DFT results

Formula; Method; Remark; Result
a-Zn0.8Tm0.2O0.94N0.1/GaN stack; DFT (r2SCAN); a learned potential made the glass; "mass density of the insulator 6.361 g/cm3; ε_inf (insulator) 4.324"
Bi(0001) deposited on Sn-terminated orthorhombic perovskite-structured CaSnO3(010); r2SCAN+rVV10; this method failed a lab check: a work of adhesion's change between two substrates; "work of separation (WoS) 0.59 J/m2; W_adh (upper limit 2 × metal surface energy) 0.59 J/m2; θc 28 degrees"
CuGa2 contact to In2AsP(110); DFT (r2SCAN); -; areal energy density of the interface 0.61 J/m2
Fm-3m Ag(100) on P-6m2 WC(10-10); r2SCAN+rVV10; -; "work of interfacial separation 2.60 J/m2; shortest nearest-neighbor distance across the interface 2.46 Å; V_CPD -1.17 eV"
Fe(110) deposited on rock salt-structured NaCl(110); r2SCAN+rVV10; this method failed a lab check: a work of adhesion's change between two substrates; "work of separation (WoS) 0.71 J/m2; W_adh (upper limit 2 × metal surface energy) 0.71 J/m2; θc 138 degrees"
Pt3In on InAlAs2(001); r2SCAN with HSE06 band edges; this method failed its lab check; "n-type Schottky barrier height 0.69 eV; p-type Schottky barrier height 0.67 eV"
Sn(100) deposited on fluorite-structured CeO2(111); r2SCAN+rVV10; this method failed a lab check: a work of adhesion's change between two substrates; "work of separation (WoS) 0.82 J/m2; W_adh (upper limit 2 × metal surface energy) 0.82 J/m2; θc 68 degrees"
ZrRu2 contact to GaP(110); r2SCAN with HSE06 band edges; this method failed its lab check; "n-type Schottky barrier height 1.00 eV; p-type Schottky barrier height 1.23 eV"
TaSi2(10-10)/Zr3GeO8(101) interface; r2SCAN+rVV10; this method failed a lab check: work of separation; work of interfacial separation 2.19 J/m2
F-43m BP(110) on F-43m SiC(110); hybrid DFT (HSE06); -; ΔEv (BP relative to SiC) 1.56 eV
CuAlSe2(110)/MgSiAs2(110) interface; r2SCAN+rVV10; -; "work of separation (WoS) 0.73 J/m2; distance between the closest film and substrate atoms 2.24 Å; interfacial dipole step Δ_dip 0.26 eV"
P6/mmm YSi2(10-10) on Cmce Bi2TeO6(111); r2SCAN+rVV10; this method failed a lab check: work of separation; work of interfacial separation 2.30 J/m2
Ru(0001) deposited on B-type pentoxide-structured Nb2O5(111); r2SCAN+rVV10 with HSE06 band edges; -; n-type Schottky barrier height 0.56 eV
Ge/AlAsP (P fraction 0.4375) interface, coherently strained to (110)-oriented Ge; HSE06 + SOC; -; "ΔEv (Ge relative to AlAs0.5625P0.4375) 1.398 eV; theoretical bandgap of Ge 0.716 eV; theoretical bandgap of AlAs0.5625P0.4375 1.990 eV"
Ni(111)/InGaSb2(100) [zincblende (110)] interface; r2SCAN+rVV10; -; "shortest nearest-neighbor distance across the interface 2.33 Å; interface dipole (ID) 0.61 eV"
VPt3 contact to GaN(0001); DFT (r2SCAN); -; areal energy density of the interface 1.21 J/m2
HfGeO4(001) covered by LaPd3(100); r2SCAN+rVV10 with HSE06 band edges; this method failed a lab check: a barrier's change between two metals on one substrate; "n-type Schottky barrier height 1.05 eV; p-type Schottky barrier height 5.19 eV"
AlGaP (Al fraction 0.125)/GaAsP (P fraction 0.4375) interface, coherently strained to (001)-oriented Al0.125Ga0.875P; HSE06 + SOC; -; "ΔEc (GaAs0.5625P0.4375 relative to Al0.125Ga0.875P) 0.051 eV; ΔEv (Al0.125Ga0.875P relative to GaAs0.5625P0.4375) -0.517 eV; theoretical bandgap of Al0.125Ga0.875P 2.239 eV; theoretical bandgap of GaAs0.5625P0.4375 1.772 eV"
Fe(110)/ML WSe2 contact; r2SCAN+rVV10 with HSE06 band edges; this method failed a lab check: a barrier's change between two contacts, against spectra; "n-type Schottky barrier height 0.785 eV; p-type Schottky barrier height 0.964 eV"
monoclinic Ga2O3(100) covered by Cr2AlC(10-10); r2SCAN+rVV10 with HSE06 band edges; this method failed a lab check: a barrier's change between two metals on one substrate; "n-type Schottky barrier height 0.20 eV; p-type Schottky barrier height 3.97 eV"
crystalline Nb3TiN4 on a-HfSiO4, interfacial oxygen 7 nm⁻²; r2SCAN with HSE06 band edges; "a learned potential made the glass; doubtful"; p-type Schottky barrier height 2.676 eV
VNi3 contact to AlP(110); r2SCAN with HSE06 band edges; this method failed its lab check; "n-type Schottky barrier height 0.78 eV; p-type Schottky barrier height 1.47 eV"
Ta2AlC contact to AlN(0001); r2SCAN with HSE06 band edges; this method failed its lab check; "n-type Schottky barrier height 1.94 eV; p-type Schottky barrier height 3.67 eV"
LaP(100)/orthorhombic SrZrO3(010) interface; r2SCAN+rVV10; -; "work of interfacial separation 2.04 J/m2; shortest nearest-neighbor distance across the interface 2.56 Å; interface dipole (ID) 1.04 eV"
IrO2 contact to GaAs(001); r2SCAN with HSE06 band edges; "this method failed a lab check: a barrier's change between two contacts on one III–V crystal; this method failed a lab check: a barrier's change between two nitrides or other such compounds on Si or Ge"; "n-type Schottky barrier height 0.97 eV; p-type Schottky barrier height 0.25 eV"
TaRu(101)/Bi2MoO6(110) interface; r2SCAN+rVV10; this method failed a lab check: work of separation; work of interfacial separation 2.67 J/m2
RbAlF4(100) covered by Ti2AlC(0001); r2SCAN+rVV10 with HSE06 band edges; this method failed a lab check: a barrier's change between two metals on one substrate; "n-type Schottky barrier height 2.36 eV; p-type Schottky barrier height 7.30 eV"
CuGaS2(110)/BeSe(110) heterojunction; r2SCAN+rVV10 with dielectric-dependent hybrid r2SCAN band edges; this method missed its lab check; ΔEc (CuGaS2 relative to BeSe) -0.91 eV
GaSb(110)/AgGaTe2(110) heterojunction; r2SCAN+rVV10; not checked against measurements; "ΔEv (GaSb relative to AgGaTe2) 0.42 eV; ΔEc (GaSb relative to AgGaTe2) 0.10 eV"
ScCu2Ga on 4H-SiC(000-1); r2SCAN with HSE06 band edges; this method failed its lab check; "n-type Schottky barrier height 1.17 eV; p-type Schottky barrier height 1.97 eV"
ZrB12 on c-BN(001); DFT (r2SCAN); -; areal energy density of the interface 2.72 J/m2
WSi2(001)/ZrS2(0001) interface; r2SCAN+rVV10; -; "shortest nearest-neighbor distance across the interface 2.20 Å; interface dipole (ID) -0.75 eV"